Simulation summary

| Crystal | Method | Remark | r(C···Si) of the scissile bond in the transition structure [Å] | ν_imag of the transition state (magnitude, slab frozen) [cm^-1] | Bader charge on the adsorbate in the transition state (net) [e] | ZPE difference between transition state and initial state [eV] |
|---|---|---|---|---|---|---|
| SiCl3CH3* → CH3* + SiCl3* on the Si-terminated C49-TiSi2(021) surface (a < c < b) | rev-vdW-DF2 | - | 2.28 | 449 | -0.40 | -0.07 |
| reaction SiH3CH2CHCH2* → CH2CHCH2* + SiH3* on Si-terminated IrSi(011) (axes b < a < c) | rev-vdW-DF2 | it probably has a faster way to split | 2.31 | 498 | -0.60 | -0.09 |
| decomposition of adsorbed SiClCH₃ to adsorbed CH₃ and adsorbed SiCl on the Ir(111) surface | rev-vdW-DF2 | - | 2.17 | 131 | 0.95 | -0.03 |
| surface reaction Si(CH3)2(OC(CF3)(CHC(CF3)(O)))(ads) → Si(CH3)(OC(CF3)(CHC(CF3)(O)))(ads) + CH3(ads) on Ru(0001) | rev-vdW-DF2 | - | 2.21 | 119 | -0.81 | -0.05 |